Simulation summary

We ran HSE06 ΔSCF on r2SCAN+rVV10 geometries on a C atom (in a molecule with no bond to the surface; bonded to 2 H, N and C; one of 4 alike) of intact adsorbed SiH2(NEt2)2 on OH-terminated amorphous SiO2 (4.1 OH nm⁻²) (surface coverage 0.69 nm⁻²) (remark: not checked against measurements; one small patch, and a learned potential made the glass; the surface is metastable, as it has a lower form) and found that its core-level C 1s binding-energy shift (relative to C bonded to 2 H, N and C in gaseous SiH2(NEt2)2) is -0.18 eV.